Computed values

orthorhombic Al5GaLa2 (Amm2)
functional: r2SCAN meta-GGA
cell volume per atom: 22.3 Å³/atom

orthorhombic Au3Mg2SnSr3(010) (Amm2), thickness t = 20.2 Å
functional: DFT (PBEsol)
density of electronic states g(E) within roughly 0.2 eV on either side of the Fermi level: 0.630 states/eV per atom

hexagonal AuCu7 (P-6m2)
functional: RPA@r2SCAN
ΔE_f: -0.02 eV/atom

trigonal AlFe8Nb2Ta (P3m1), neutral Al on the Fe site (AlFe) (site 4 of 4), calculated in a cell of 36 atoms
functional: r2SCAN meta-GGA
average displacement of first-nearest-neighbor atoms away from the defect site: 0.029 angstrom
largest atomic shift in the host crystal: 0.047 angstrom

cubic IrSn2 (Fm-3m), Li substituting for Sn (LiSn), substitution level 1/16
functional: TPSS
density of electronic states g(E) within roughly 0.4 eV on either side of the Fermi level: 0.488 states/eV per atom

hexagonal Al3Sc2Zn(10-10) (P6_3/mmc), thickness t = 4.6 Å
functional: DFT (PBEsol)
electron work function: 3.72 eV

monoclinic O6PbSnSr2 (P2_1/c), neutral Pb on the Sn site (PbSn), calculated in a cell of 40 atoms
functional: GW (G0W0 from PBEsol)
theoretical largest eigenvalue gap in the neighborhood of the Fermi level: 1.948 eV
theoretical energy of the lowest unoccupied state relative to the highest occupied state: 1.948 eV

tetragonal CoFe4Ni2Pd (I4mm)
functional: DFT (PBEsol)
remark: without LO-TO splitting
ω_max(Γ): 297 1/cm

hexagonal AlGaZn2Zr2(11-20) (P-6m2), thickness t = 6.4 Å
functional: DFT (PBEsol)
density of electronic states g(E) within roughly 0.2 eV on either side of the Fermi level: 0.906 states/eV per atom

tetragonal zinc diarsenide (I4_122), neutral Zn vacancy (VZn), As-rich limit, 24-atom supercell
functional: DFT (PBEsol)
defect formation enthalpy ΔH_f: 1.69 eV

trigonal MoSe2Te2Ti (P3m1), P substituting for Se (PSe) (site 4 of 4), substitution level 1/12
functional: r2SCAN+rVV10
unit cell dimension a: 3.522 angstrom
c-axis length: 26.75 angstrom
⟨d⟩ from the doped site to its 3 NNs: 2.413 angstrom
volume change per atom: -0.263 %

triclinic O3PY3 (P-1), neutral O vacancy (VO) (site 3 of 3), calculated in a cell of 28 atoms
functional: DSH
theoretical largest eigenvalue gap in the neighborhood of the Fermi level: 1.565 eV
theoretical energy of the lowest unoccupied state relative to the highest occupied state: 1.565 eV

hexagonal sodium diselenide(11-20) (P6_3/mmc), thickness t = 9.3 Å
functional: PET-OMAD-S (machine-learned potential)
surface energy γ: 0.37 J/m²

tetragonal BaGe2IrPt (I-4m2)
functional: r2SCAN+SOC
density of electronic states g(E) within roughly 0.4 eV on either side of the Fermi level: 0.413 states/eV per atom

tetragonal Bi2Pd4Sr(001) (P4_2/mnm), thickness t = 10.9 Å
functional: HSE06 hybrid DFT
theoretical band gap E_g: 0.00 eV

monoclinic AlGa4In3Sb8 (Cm), neutral Al on the Ga site (AlGa) (site 3 of 4), 48-atom supercell, referenced to the pure elements
functional: DFT-LDA
remark: doubtful: it includes the strain energy of another functional's geometry
defect formation enthalpy ΔH_f: -0.11 eV

hexagonal GeHfRh(10-10) (P-62m), thickness t = 5.7 Å
functional: r2SCAN meta-GGA
electron work function: 4.05 eV

trigonal GaHPRb (P3m1)
functional: r2SCAN+D3(BJ)
electron effective mass m*: 0.17 mₑ

Pd4W, (001) film, ~8 Å thick
functional: rev-vdW-DF2
density of electronic states g(E) within roughly 0.2 eV on either side of the Fermi level: 0.863 states/eV per atom

GaAl7As8 (Amm2), neutral As vacancy (site 3 of 5), 64-atom cell
functional: TASK
net spin magnetization integrated over the cell: 1 μ_B
largest local spin magnetic moment μ_spin: 0.080 μ_B

Ti3Pd2Al2 (R-3m), neutral Pd-on-Ti antisite (next to 6 Al, 4 Pd and 4 Ti), 28-atom cell, from the pure elements
functional: r2SCAN meta-GGA
defect formation enthalpy ΔH_f: -1.03 eV

monoclinic CrIrNi(010) (P2_1/m), thickness t = 4.2 Å
functional: DFT (PBEsol)
electron work function: 5.17 eV

TiNiGe2 (P4/nmm)
functional: DFT (PBEsol)
density of electronic states g(E) within roughly 0.2 eV on either side of the Fermi level: 0.753 states/eV per atom
arithmetic mean of the Voigt and Reuss shear moduli: 76.99 GPa
polycrystalline Young's modulus (Hill): 194.2 GPa
elastic stiffness c11: 224.5 GPa
elastic stiffness c12: 94.84 GPa
elastic stiffness c13: 95.40 GPa

Y3Ag2Al7 (C2/m), Ni substituting for Al (6-fold site), 1 in 21
functional: r2SCAN+rVV10
density of electronic states g(E) within roughly 0.4 eV on either side of the Fermi level: 0.417 states/eV per atom